Calculated properties

With PET-MAD (a learned potential, repeats: 2x2x1), we obtain for Si migration along the Si⁰–Si²⁺–O path at the Si(001)/SiO2 interface (model A, entry 38, Si–Si = 2.34 Å, ∠Si–O–Si = 143°) a defect formation energy relative to the atom in c-Si of 4.01 eV.

With r2SCAN (our DFT code, on a learned potential's structure, grain ang: 18, mesh ang: 48, relaxed ang: 10), we obtain for a Σ3(112) boundary in tungsten containing an interstitial oxygen impurity at site 1 an E_seg per defect of -1.50 eV.

Calculations on a Σ11(113) rhodium grain boundary containing an interstitial phosphorus impurity at site 1 with r2SCAN (our DFT code, on a learned potential's structure, grain ang: 18, mesh ang: 48, relaxed ang: 10) yield an E_seg per defect of -0.91 eV and a boundary energy γ of -0.69 J/m².

Calculations on sample 11 of the contact of amorphous Ti0.50Si0.50 on silicon with Si replaced by As at plane 5, site 1 (4 Si neighbours) with r2SCAN (VASP, unrelaxed, k points: 8) yield an energy change on segregation from the bulk of -0.24 eV and a shift in the Schottky barrier for electrons of -0.539 eV.

With ωB97M-V (PySCF), we obtain for the oxidative addition of the H3CH2Si–SnH3 bond to B(OH) an energy barrier of the insertion reaction of 46.91 kJ mol⁻¹.

With r2SCAN (CP2K, on a learned potential's structure, mesh ang: 28, transmission mesh ang: 130), we obtain for a Σ11(113) grain boundary in Rh with Si in hole 1 a grain boundary specific resistivity of 0.51 fΩ m².

With r2SCAN (VASP, relaxed), we obtain for Se for Ge in plane 5 (site 8, with 1 Ge and 3 Si as neighbours) at a contact of amorphous Ti0.50(Si,Ge)0.50 on Si0.5Ge0.5, wide sample 3 an energy change on segregation from the bulk of -0.6 eV, a shift in the Schottky barrier for electrons of -0.551 eV and an added volume ΔV from the dopant of 4.92 Å3.

Calculations on atomic oxygen on the Al(111) surface following a 10 L O2 exposure at 450 K with kinetic Monte Carlo on r2SCAN (VASP) yield an O* coverage of 0.27 ML.

With r2SCAN (VASP, four layers), we obtain for oxygen adsorbed on a single atomic layer of rhodium over ruthenium on osmium (0001) a ΔE_ads(O, θ = 1/4 ML) of -2.10 eV and an adsorbate-induced work function change at 1/4 ML of 0.47 eV.

With BEEF-vdW (VASP, free layers: 2, layers: 4), we obtain for O/Sc/Sc/Zr(0001) a ΔE_ads(O, θ = 1/4 ML) of -6.15 eV and a differential O adsorption energy from 1/4 to 1/2 ML of -6.12 eV.

With r2SCAN meta-GGA, we obtain for a (20-21) grain boundary in ruthenium with carbon replacing the host atom at the more open site an E_seg per defect of 1.12 eV, a boundary energy γ of 1.76 J/m², a GB expansion eGB of 0.736 Å and a grain boundary specific resistivity of 0.828 fΩ m².

With r2SCAN meta-GGA, we obtain for the Ru (20-21) grain boundary with S at interstitial site 3 an E_seg per defect of -0.72 eV, a boundary energy γ of 0.53 J/m², a GB expansion eGB of 0.602 Å and a grain boundary specific resistivity of 0.704 fΩ m².

Calculations on a single boron diffusion step following the Se–Si⁴⁺–O route around site 27 in model D of the Si(111)–SiO2 boundary (substitutional Se at one O position, 148° and 131° Si–O–Si angles) with r2SCAN (VASP, relaxed, arrangements: 3, force limit: 0.015) yield a defect formation energy relative to the atom in c-Si of 2.81 eV.

Calculations on the As hop via Si2+–O–Si4+ (Si(111)/SiO2 interface, model A, crossing 5, θ(Si–O–Si) = 130°, ε = +0.4%) with HSE06 hybrid DFT yield a defect formation energy relative to the atom in c-Si of 2.71 eV, a hop reaction energy (EFS − EIS) of -0.120 eV and an activation energy for migration of 0.92 eV.

Calculations on the Mo Σ13(510) GB with the atom at its compressed site removed with r2SCAN (VASP, on a learned potential's structure, cutoff ev: 450, grain ang: 15, mesh ang: 32, relaxed ang: 10, semicore: True) yield an E_seg per defect of -3.08 eV and a boundary energy γ of 1.95 J/m².

Calculations on B hopping along Si⁰-Si²⁺-O at a Si(110)/SiO2 interface, model E (entry 30: Si-Si 2.35 Å, Si-O-Si 138°) with charge +1 with r2SCAN (CP2K, relaxed, arrangements: 3, force limit: 0.02, mesh: 1) yield a hop reaction energy (EFS − EIS) of -1.22 eV.

With a tunnelling model on HSE06+SOC, we obtain for Sb for Si in plane 1 (site 1, with 4 Si as neighbours) at a contact of amorphous Ni0.50Si0.50 on Si, sample 3 a log10 of the specific contact resistivity in Ω·cm² of -8.97.

Calculations on Si-site P at the junction of amorphous Ti0.50(Si,Ge)0.50 with Si0.5Ge0.5 (sample no. 12, layer 3, site no. 2, local environment: 2 Ge, 2 Si) with r2SCAN meta-GGA yield an added volume ΔV from the dopant of -0.314 Å3, a residual energy E_res after removing the dopant of 0.0011 eV and an abs(ΔV) remaining after removal of the dopant of 0.32 Å3.

With the mean of r2SCAN and BEEF-vdW, we obtain for O_ads on Pt(111) covered with one monolayer of Re (strain = -3%) a ΔE_ads(O, θ = 1/4 ML) of -3.25 eV, a differential O adsorption energy from 1/4 to 1/2 ML of -3.18 eV, an adsorption energy of oxygen on increasing the coverage from 1/2 to 1 ML of -2.87 eV, an adsorbate-induced work function change at 1/4 ML of -0.06 eV, an out-of-plane O vibration frequency at 1/4 monolayer of 530 1/cm and an E(swapped) − E(unswapped) for the top two layers under oxygen of 0.60 eV per atom.

Calculations on As in a void of the film (site 1, with 1 Ti, 4 Ge and 4 Si as neighbours) at a contact of amorphous Ti0.50(Si,Ge)0.50 on Si0.5Ge0.5, sample 3 with HSE06+SOC yield an energy change on segregation from the bulk of -0.95 eV and a shift in the Schottky barrier for electrons of 0.052 eV.

With r2SCAN (our DFT code, on VASP's structure, k points: 4), we obtain for B for Si in plane 1 (site 3, with 4 Ti and 2 Si as neighbours) at a contact of amorphous Ti0.50Si0.50 on Si, sample 7 an energy change on segregation from the bulk of -0.24 eV and a shift in the Schottky barrier for electrons of 0.09 eV.

Calculations on the HF + F3Si-OSi(OH)3 reaction with MP2 (PySCF, basis: jun-cc-pV(Q+d)Z) yield a ΔE_rxn of -0.059 eV.

Calculations on adsorbed oxygen on a single-layer Zn skin on Os(0001) with BEEF-vdW (VASP, free layers: 2, k points: 12, layers: 4, spin orbit: False) yield a ΔE_ads(O, θ = 1/4 ML) of -1.80 eV and an out-of-plane O vibration frequency at 1/4 monolayer of 399 1/cm.

With HSE06 (VASP, unrelaxed), we obtain for tin replacing silicon at site 2 (surrounded by 2 Ti and 2 Si) in atomic plane 1 of sample 10 of an amorphous Ti0.50Si0.50 contact on silicon an energy change on segregation from the bulk of -0.97 eV and a shift in the Schottky barrier for electrons of 0.000 eV.

With r2SCAN (our DFT code, on a learned potential's structure), we obtain for a Σ27(552) grain boundary in Mo (second configuration) with C at interstitial site 2 and substitutional C at the loose site a grain boundary specific resistivity of 1.066 fΩ m².

With ωB97M-V (Psi4), we obtain for the oxidative addition of the H3C–SnH3 bond to GeH2 an energy barrier of the insertion reaction of 40.33 kJ mol⁻¹.

Calculations on a (11-22) grain boundary in Ru with O in hole 3 with r2SCAN (our DFT code, on a learned potential's structure, coarse mesh, cutoff ev: 650) yield an E_seg per defect of -0.17 eV.

With r2SCAN (VASP, on a learned potential's structure, cutoff ev: 450, mesh ang: 45), we obtain for a coincidence site lattice grain boundary in copper (Σ = 17, (530) boundary plane) a boundary energy γ of 0.94 J/m².

Calculations on sample 3 of the contact of amorphous Co0.50Si0.50 on silicon with Si replaced by Ga at plane 3, site 4 (4 Si neighbours) with HSE06+SOC yield an energy change on segregation from the bulk of -0.55 eV and a shift in the Schottky barrier for electrons of 0.600 eV.

With CCSD(T) at the basis limit, we obtain for the HF + Si3O3 ring reaction (H-terminated ring, F2Si site) a reaction barrier of 1.002 eV and a ΔE_rxn of -0.463 eV.

Calculations on phosphorus incorporated in the film on the Si site surrounded by 4 Ti and 5 Si atoms (site 8) in wide sample 4 of silicon contacted with amorphous Ti0.50Si0.50 with r2SCAN (VASP, relaxed, k points: 3) yield an energy change on segregation from the bulk of -0.62 eV, a shift in the Schottky barrier for electrons of 0.024 eV and an added volume ΔV from the dopant of 4.54 Å3.

Calculations on the oxidative addition of the H3Si–SiH2CH3 bond to SiH2 with MP2 (Psi4, basis: jun-cc-pV(Q+d)Z) yield an energy change of the reaction of -242.75 kJ mol⁻¹.